{"compound": "amorphous phase of Al2SiO5", "system": "reaction Al-O + NH3 → Al-NH2 + H-O of one molecule with one Al-O bond, at the top of the reaction barrier for one typical 1.8 Å bond, first shell of the attacked Al: 4 O, of the leaving O: 3 Al at 123° and 127° to the bond", "method": "r2SCAN+rVV10", "remark": "a learned potential made the glass; other bonds change too; the attacked bond doesn't fully break", "partial-Hessian imaginary frequency (remaining host atoms fixed) [1/cm]": 650, "Al···O separation of the attacked centre and the leaving atom [Å]": 1.99, "Al–N distance (attacked atom to the molecule's N) [Å]": 2.06, "d(N_molecule–H_transferred) [Å]": 1.49, "distance d(O–H) between the leaving and transferred atoms [Å]": 1.06}
{"compound": "phosphosilicate glass (PSG) with P:Si = 1:8 (Si32P4O74 model)", "system": "reaction P-O + CH3OH → P-OCH3 + H-O of one molecule with one P-O bond, at the saddle point for cleavage of one representative 1.56 Å bond between the attacked P, bound to 4 O, and the leaving O, bridging 1 P and 1 Si at 124°", "method": "r2SCAN+rVV10", "remark": "the glass is a bond-switching model; the highest of 2 saddles; the H passes by way of another atom; a higher saddle may lie on the way", "partial-Hessian imaginary frequency (remaining host atoms fixed) [1/cm]": 1205, "P···O separation of the attacked centre and the leaving atom [Å]": 1.57, "P–O distance (attacked atom to the molecule's O) [Å]": 1.97, "d(O_molecule–H_transferred) [Å]": 1.17, "distance d(O–H) between the leaving and transferred atoms [Å]": 2.71}
{"compound": "amorphous Si:H at 10 at.% H concentration (cell composition H12Si108)", "system": "reaction Si-H + H2S → Si-SH + H2 of one molecule with one Si-H bond, at one 1.49 Å bond picked for a low transition state, with the attacked Si bonded to 1 H and 3 Si, and the leaving H to 1 Si, at the transition state", "method": "r2SCAN+rVV10", "remark": "a learned potential made the glass; other bonds change too", "partial-Hessian imaginary frequency (remaining host atoms fixed) [1/cm]": 444, "Si···H separation of the attacked centre and the leaving atom [Å]": 2.09, "Si–S distance (attacked atom to the molecule's S) [Å]": 3.15, "d(S_molecule–H_transferred) [Å]": 2.23, "H(leaving)–H(transferred) distance [Å]": 0.79}
{"compound": "amorphous phase of Si4O5N2", "system": "reaction Si-N + HBr → Si-Br + H-N of one molecule with one Si-N bond, at the transition state, for one typical 1.73 Å Si–N bond, with the attacked Si bonded to 3 O and 1 N and the leaving N to 3 Si at 111° and 117° to the bond", "method": "r2SCAN+rVV10", "remark": "a learned potential made the glass; the highest of 2 saddles; the attacked bond doesn't fully break", "partial-Hessian imaginary frequency (remaining host atoms fixed) [1/cm]": 1107, "Si···N separation of the attacked centre and the leaving atom [Å]": 1.80, "Si–Br distance (attacked atom to the molecule's Br) [Å]": 3.44, "d(Br_molecule–H_transferred) [Å]": 1.83, "distance d(N–H) between the leaving and transferred atoms [Å]": 1.35}
{"compound": "a-C:H with 36 at.% H (modeled as C96H54)", "system": "reaction C=C + HBr → C(Br)-CH of one molecule with one C=C bond, at one 1.37 Å bond picked for a low product, with the attacked C bonded to 1 H and 2 C, and the double bond's other C to 3 C at angles of 108° and 127° to the bond, at the transition state", "method": "r2SCAN+rVV10", "remark": "the glass is a bond-switching model; the highest of 2 saddles", "partial-Hessian imaginary frequency (remaining host atoms fixed) [1/cm]": 160, "distance from the attacked C to the double bond's other C [Å]": 1.50, "C–Br distance (attacked atom to the molecule's Br) [Å]": 2.53, "d(Br_molecule–H_transferred) [Å]": 2.65, "distance from the double bond's other C to the transferred H [Å]": 1.14}
{"compound": "amorphous phase of TeO2", "system": "reaction Te-O + NH3 → Te-NH2 + H-O of one molecule with one Te-O bond, at one 1.84 Å bond picked for a low transition state, with the attacked Te bonded to 4 O, and the leaving O to 1 Te, at the transition state", "method": "r2SCAN+rVV10", "remark": "a learned potential made the glass; the attacked bond doesn't fully break", "partial-Hessian imaginary frequency (remaining host atoms fixed) [1/cm]": 1173, "Te···O separation of the attacked centre and the leaving atom [Å]": 1.95, "Te–N distance (attacked atom to the molecule's N) [Å]": 2.12, "d(N_molecule–H_transferred) [Å]": 1.29, "distance d(O–H) between the leaving and transferred atoms [Å]": 1.21}
{"compound": "amorphous Y2O3", "system": "reaction Y-O + NH3 → Y-NH2 + H-O of one molecule with one Y-O bond, at one 2.16 Å bond picked as typical, with the attacked Y bonded to 6 O, and the leaving O to 4 Y at angles of 87°, 100° and 105° to the bond, at the transition state", "method": "r2SCAN+rVV10", "remark": "a learned potential made the glass; other bonds change too; the attacked bond doesn't fully break", "partial-Hessian imaginary frequency (remaining host atoms fixed) [1/cm]": 151, "Y···O separation of the attacked centre and the leaving atom [Å]": 2.69, "Y–N distance (attacked atom to the molecule's N) [Å]": 2.46, "d(N_molecule–H_transferred) [Å]": 1.19, "distance d(O–H) between the leaving and transferred atoms [Å]": 1.30}
{"compound": "hydrogenated amorphous silicon carbide (SiC:H) with 42% H (modelled as Si40C44H60)", "system": "reaction Si-C + CH3OH → Si-OCH3 + H-C of one molecule with one Si-C bond, at one 1.88 Å bond picked as typical, with the attacked Si bonded to 3 C and 1 Si, and the leaving C to 2 H and 2 Si at angles of 101°, 113° and 116° to the bond, at the transition state", "method": "r2SCAN+rVV10", "remark": "the glass is a bond-switching model", "partial-Hessian imaginary frequency (remaining host atoms fixed) [1/cm]": 980, "Si···C separation of the attacked centre and the leaving atom [Å]": 2.33, "Si–O distance (attacked atom to the molecule's O) [Å]": 1.91, "d(O_molecule–H_transferred) [Å]": 1.16, "distance d(C–H) between the leaving and transferred atoms [Å]": 1.37}